Calculated properties

1. Y₂C₃N₆ (C2/m), Mn incorporated on the Y sublattice, substitution level 1/6: r2SCAN (remark: doubtful: the result may have an error that comes from the set-up or the analysis) mean distance from the doped site to its 7 nearest neighbours 2.292 Å
2. B20 NiSi (P213), C substituting for Si, 1 in 16: r2SCAN (remark: doubtful: the result may have an error that comes from the set-up or the analysis) mean distance from the doped site to its 7 nearest neighbours 2.328 Å
3. bismuth tantalate (P-1), Hf incorporated on the Bi sublattice (site 2 of 2), substitution level 1/4: r2SCAN mean distance from the doped site to its 7 nearest neighbours 2.194 Å, change in volume per atom -3.190 %
4. Bi2Se3O10 (C2/c), As substituting for Bi, 1 in 4: HSE06 (remark: doubtful: the result may have an error that comes from the set-up or the analysis) mean distance from the doped site to its 7 nearest neighbours 2.482 Å
5. orthorhombic barium metasilicate, Lu incorporated on the Ba sublattice, with 25% lutetium: r2SCAN mean distance from the doped site to its 7 nearest neighbours 2.559 Å, change in volume per atom 1.287 %
6. NiB₄ (R-3m), N incorporated on the B sublattice (7-fold site), substitution level 1/52: r2SCAN (remark: doubtful: a label or description may not fit the structure that was computed) mean distance from the doped site to its 7 nearest neighbours 2.017 Å
7. In₂SnSe₃ (P2₁/m), Cd incorporated on the In sublattice (7-fold site), with 25% cadmium: r2SCAN mean distance from the doped site to its 7 nearest neighbours 3.103 Å, change in volume per atom -5.477 %
8. distrontium cuprate (Immm), Re incorporated on the Sr sublattice, substitution level 1/10: r2SCAN mean distance from the doped site to its 7 nearest neighbours 2.108 Å, change in volume per atom 2.571 %